Computed values

crystal; space group; system; theory; CBM depth below vacuum [eV]
CdGeN2; R3m; (11-20) surface, 6.7 Å film; GGA-PBE; 4.9
(111) antifluorite magnesium germanide surface; Fm-3m; film thickness 14.8 Å; GGA-PBE; 2.8